Within PBEsol+DMFT, WCo5 [Cmmm] is found to have a largest lasting moment of a d shell in the paramagnet of 0.385 μB, a largest instantaneous moment of a d shell of 1.502 μB and a mass enhancement of the quasiparticles of 1.640. Bi4Co2LaY [P4mm] (1:1 superlattice) was studied in DFT-PBEsol, where its formation energy equals -0.44 eV per atom.